First-principles data

Crystal & Symmetry & Functional & Remark & ΔEf [eV per atom] & experiment \\
\hline
ScAlN2 & I41/amd & PET-OMat-S (machine-learned potential) & - & -1.50 & - \\
BiPb2TaO6 & C2/m & PBEsol & - & -1.81 & - \\
Cu2Se4SnZn & I-42m, no. 121 & PET-OMAD-S+D3(BJ) (machine-learned potential) & - & -0.30 & Cu2Se4SnZn (I-4): formation enthalpy -391.91 kJ/mol (298 K, calorimetry from elements) \\
Ge2La3N3O4 & Immm, no. 71 & PBE & - & -1.74 & - \\
MoS2Se2Ti & P3m1, no. 156 & PBE & doubtful: it includes the strain energy of another functional's geometry & -0.90 & - \\
BaFe2HfO6 & P4/mmm, no. 123 & PBEsol & doubtful & -2.05 & - \\
MgOsP2 & R3m, no. 160 & revPBE & doubtful: it includes the strain energy of another functional's geometry & 0.05 & - \\
C5Si4Ti2 & R-3m, no. 166 & PET-OMat-S (machine-learned potential) & doubtful: it includes the strain energy of another functional's geometry & -0.24 & - \\